Computed values

| crystal | space group | theory | crystallographic density Dx [g/cc] | mean NN distance [Å] | lattice parameter a [Å] | unit-cell parameter c [Å] | mean distance d_avg of the 6 nearest atoms from the Nb site [Å] |
|---|---|---|---|---|---|---|---|
| Hf2Ti2NbN5 | I4mm | PBEsol | 9.770 | 2.150 | 3.090 | 21.92 | 2.195 |